Calculated properties

| crystal | case | theory | remark | XPS chemical shift of In 3d5/2 from the substrate component [eV] |
|---|---|---|---|---|
| pristine InP(110) | surface In atom (bonded to 3 P, and to F of the adsorbate; 0.4 Å below the adsorbate-free surface's top heavy atom; one of 2 alike) beside reacted SF6 (split into F3S (with no bond to the surface), 2 × F (on In) and F (on P)), θ = 0.68 nm⁻² | HSE06 ΔSCF on r2SCAN+rVV10 geometries | its lab check passed, but had no case like this; other products may be lower | 0.21 |